CrB-type AlHf
functional: r²SCAN
vibrational free energy at 50 K: 37 meV/atom
vibrational free energy at 100 K: 33 meV/atom
vibrational free energy at 200 K: 16 meV/atom
vibrational free energy at 298 K: -11 meV/atom
vibrational free energy at 600 K: -136 meV/atom
vibrational free energy at 1000 K: -361 meV/atom

AgCu4(AsO4)3 (C2/c), at 300 K
functional: r²SCAN
median mean free path of heat carriers: 17 nm
median phonon group velocity (heat-carrying modes): 2.2 km s⁻¹
median heat-carrier lifetime: 5.5 ps

LaO7TaY2 (Cmcm)
functional: r²SCAN
frequency ω of the strongest infrared-active mode: 339 cm⁻¹
maximum IR mode intensity: 2056 km/mol
total infrared intensity: 12507 km/mol
highest polar LO phonon frequency: 708 cm⁻¹

nickel(II) titanate (R3c), temperature: 300 K
functional: r2SCAN+U
third-order force as a percentage of the second-order force for classical thermal displacements: 15
four-phonon share of heat-carrying phonon scattering in per cent: 4
tunnelling contribution as a percentage of thermal conductivity: 3

zircon-type scandium arsenate (I41/amd), temperature: 600 K
functional: r²SCAN
phonon frequency below which 50% of the heat is carried for a grain size of 100 nm: 117 cm⁻¹
phonon frequency below which 90% of the heat is carried for a grain size of 100 nm: 308 cm⁻¹

CaBiCuS3 (P21/m)
functional: r2SCAN + spin-orbit coupling
remark: The undoped crystal's own electrons and holes change the coefficient by 10 μV/K or more up to 10¹⁹ per cm³ at 600 K and up to 10²⁰ at 900 K, and the second set's often at heavier doping and lower temperature too. Those values, of which some even have their sign reversed, hang on the gap, and on giving electrons and holes the same relaxation time. r2SCAN usually makes a gap too narrow. HSE06 gives these bands a gap of 1.22 eV
undoped thermopower S at room temperature with relaxation time inversely proportional to the DOS: -816 uV/K
undoped thermopower S at 600 K with relaxation time inversely proportional to the DOS: -335 uV/K
undoped thermopower S at 900 K with relaxation time inversely proportional to the DOS: -180 uV/K

AsLa3O6 (Cmc21)
functional: r²SCAN
remark: has imaginary modes; without LO-TO splitting
highest Γ-point phonon frequency: 684 cm⁻¹

AsO3Sc (R3m)
functional: r²SCAN
longitudinal e_max: 0.98 C/m2
maximum longitudinal piezoelectric strain coefficient: 13.4 pC/N
maximum shear piezoelectric response d_shear: 27.6 pC/N
magnitude of the hydrostatic piezoelectric coefficient dh: 4.3 pC/N
largest longitudinal piezoelectric voltage constant: 138 mV m/N
square of the maximum thickness-mode electromechanical coupling factor: 7.4 %

As3GaO9 (Cc)
functional: r²SCAN
largest component of the Pockels tensor: 1.22 pm/V
max. electro-optic FOM (n³r): 6.79 pm/V
maximum n³r/ε with ε along the applied field: 0.97 pm/V

GeMoO6Sc (P42nm)
functional: r2SCAN+U
root-mean-square displacement of scandium along the c axis at 298 K: 0.060 angstrom
u_rms of Sc perpendicular to c at 298 K: 0.068 angstrom
root-mean-square displacement of germanium along the c axis at 298 K: 0.053 angstrom
u_rms of Ge perpendicular to c at 298 K: 0.058 angstrom
root-mean-square displacement of molybdenum along the c axis at 298 K: 0.050 angstrom
u_rms of Mo perpendicular to c at 298 K: 0.055 angstrom

DyAs (Fm-3m)
functional: r²SCAN
Dy-projected ⟨ωph⟩: 107 cm⁻¹
As-projected ⟨ωph⟩: 164 cm⁻¹

Sb3Sr2Zn2 (C2/m), antimony 3d core state, reference: antimony, in space group 166
functional: r²SCAN
VBM-referenced binding energy (BE): 527.63 eV
BE shift: -0.57 eV
core-level shift in the initial-state approximation: -0.93 eV
BE shift due to core-hole screening: 0.36 eV

zircon-type dysprosium vanadate, conduction electrons
functional: HSE
Seebeck coefficient α for a doping density of 1e+18/cm³ at 600 K: -598 uV/K
Seebeck coefficient α for a doping density of 1e+19/cm³ at 600 K: -400 uV/K
Seebeck coefficient α for a doping density of 1e+20/cm³ at 600 K: -210 uV/K
Seebeck coefficient α for a doping density of 1e+21/cm³ at 600 K: -69 uV/K

ytterbium(II) iodide (P-3m1)
functional: r2SCAN+rVV10 and r2SCAN
electron Fröhlich parameter αe: 1.45
electron polaron binding energy: 22 meV
electron polaron effective mass: 0.75 mₑ
average energy of the polar longitudinal-optic modes: 15 meV

CaZn2F6 (P-31m), at 300 K
functional: r²SCAN
median mean free path of heat carriers: 20 nm
median phonon group velocity (heat-carrying modes): 2.5 km s⁻¹
median heat-carrier lifetime: 6.8 ps

AsMg2N3 (Cmc21)
functional: r²SCAN
E_form: -0.66 eV per atom

zinc-blende copper(I) bromide
functional: HSE
electronic part of the relative permittivity (εel): 4.26
optical refractive index: 2.06
birefringence Δn: 0.000
sub-gap reflectivity R: 0.120
electronic dipole polarizability: 5.62 Å³ per formula unit
measured: electronic permittivity 4.4, refractive index 2.12 (cubic)

Ga5H15Rb8 (Fd-3)
functional: r²SCAN
vibrational free energy at 50 K: 90 meV/atom
vibrational free energy at 100 K: 85 meV/atom
vibrational free energy at 200 K: 67 meV/atom
vibrational free energy at 298 K: 41 meV/atom
vibrational free energy at 600 K: -69 meV/atom
vibrational free energy at 1000 K: -266 meV/atom

Br3FeTl (Pnma)
functional: r2SCAN+U+rVV10 and HSE06
frequency ω of the strongest infrared-active mode: 141 cm⁻¹
maximum IR mode intensity: 147 km/mol
total infrared intensity: 593 km/mol
highest polar LO phonon frequency: 232 cm⁻¹

F6MgPt (R-3), holes in the valence band
functional: HSE06 + spin-orbit coupling
remark: The holes are so heavy that they may hop rather than move in bands, which the calculation assumes
peak thermoelectric power factor per relaxation time at room temperature: 7.8 ×10¹⁰ W/(m K² s)
peak thermoelectric power factor per relaxation time at 600 K: 5.5 ×10¹⁰ W/(m K² s)
peak thermoelectric power factor per relaxation time at 900 K: 4.0 ×10¹⁰ W/(m K² s)

O11Sr3Te4 (P-1)
functional: r²SCAN
spontaneous polarization: 0.0 μC cm⁻²

F4MoNa2O2 (P21/c)
functional: r²SCAN
Na-projected ⟨ωph⟩: 189 cm⁻¹
Mo-projected ⟨ωph⟩: 282 cm⁻¹
O-projected ⟨ωph⟩: 442 cm⁻¹
F-projected ⟨ωph⟩: 293 cm⁻¹

α-gold monoselenide
functional: r2SCAN + spin-orbit coupling
remark: The undoped crystal's own electrons and holes change the coefficient by 10 μV/K or more up to 10²¹ per cm³ at 300 K, up to 10²¹ at 600 K and up to 10²¹ at 900 K, and the second set's often at heavier doping and lower temperature too. Those values, of which some even have their sign reversed, hang on the overlap, and on giving electrons and holes the same relaxation time. r2SCAN can close a real gap. HSE06 gives these bands no gap
undoped electrical conductivity over relaxation time along the best-conducting direction at room temperature: 96 ×10¹⁸ per Ω m s
undoped electrical conductivity over relaxation time along the best-conducting direction at 600 K: 97 ×10¹⁸ per Ω m s
undoped electrical conductivity over relaxation time along the best-conducting direction at 900 K: 99 ×10¹⁸ per Ω m s
undoped conductivity-to-relaxation-time ratio in the second most conductive principal direction at room temperature: 90 ×10¹⁸ per Ω m s
undoped conductivity-to-relaxation-time ratio in the second most conductive principal direction at 600 K: 93 ×10¹⁸ per Ω m s
undoped conductivity-to-relaxation-time ratio in the second most conductive principal direction at 900 K: 97 ×10¹⁸ per Ω m s

AsLuPd (P-62m)
functional: HSE06 + spin-orbit coupling
300 K conductivity-to-relaxation-time ratio (undoped): 39 ×10¹⁸ per Ω m s
600 K conductivity-to-relaxation-time ratio (undoped): 43 ×10¹⁸ per Ω m s
900 K conductivity-to-relaxation-time ratio (undoped): 49 ×10¹⁸ per Ω m s